Computed values

Formula	Space group	Case	Functional	Remark	Result
monoclinic PtTe$_{5}$	No. 10	(100) surface, 10.2 Å thick	vdW-DF3-opt2	-	N(E) within ~0.2 eV of E$_{F}$ 0.613 states/eV per atom
La2Zr3Zn2	R3m	(11-20) surface, 10.2 Å film	vdW-DF-cx	-	N(E) within ~0.2 eV of E$_{F}$ 1.171 states/eV per atom
rhombohedral ScZrN$_{2}$	No. 166	-	PBEsol	-	N(E) within ~0.2 eV of E$_{F}$ 0.241 states/eV per atom; average band velocity magnitude at E$_{F}$ 8.163 10⁵ m/s; Hill-averaged shear modulus G$_{H}$ 174.7 GPa; polycrystalline Young's modulus (Hill) 421.7 GPa; C$_{11}$ 471.2 GPa; C$_{12}$ 117.5 GPa
orthorhombic SrAg$_{2}$GaSn	No. 44	(010) surface, 9.0 Å thick	HSE06	-	N(E) within ~0.2 eV of E$_{F}$ 0.465 states/eV per atom
hexagonal HfCo$_{6}$Si$_{6}$	No. 191	(10-11) surface, 7.3 Å thick	r²SCAN+rVV10	-	N(E) within ~0.2 eV of E$_{F}$ 0.650 states/eV per atom
AuAg$_{4}$In	-	film, in (100) orientation,, around 13 Å in thickness, indices relative to the ordered structure's axes, outermost Ag exchanged for Cu	PBEsol	-	N(E) within ~0.2 eV of E$_{F}$ 0.316 states/eV per atom
tetragonal WCr$_{4}$	No. 87	(110) surface, 4.6 Å thick	r2SCAN	-	N(E) within ~0.2 eV of E$_{F}$ 1.075 states/eV per atom
Au2Sb	P63/mmc	(11-20) surface, 10.4 Å film	MS-PBEl	doubtful	N(E) within ~0.2 eV of E$_{F}$ 0.537 states/eV per atom